Cu2MgSnS4 in I-42m
functional: r2SCAN's bands fitted to HSE06's (with spin-orbit coupling)
E_CBM − E_VBM of the bands used (HSE06+SOC): 1.47 eV